Within DFT (r2SCAN), a neutral interstitial copper atom in trigonal Na6 O1 Te2 (P-3m1, trigonal) (supercell of 27 atoms) is found to have a total spin moment ms of the cell of 0.926 μB and a maximum atom-resolved spin moment of 0.023 μB.
Within EAM (force field), WCu4Al3 (P4/mmm) (remark: doubtful: it relaxed to a cell whose proportions differ from the given one's by over 8%) is found to have a B0 of 109 GPa.
A neutral Sc-on-Sr antisite in Sr2ScRuO6 (C2/m) (30-atom cell) was studied in r²SCAN+D3(BJ) (remark: not the ground state), where its total spin moment ms of the cell equals 8 μB and its maximum atom-resolved spin moment equals 1.585 μB.
Within DFT (r2SCAN), orthorhombic iron disulphide(100) surface (11.0-Å-thick slab) (remark: doubtful) is found to have a vacuum work function of 4.74 eV.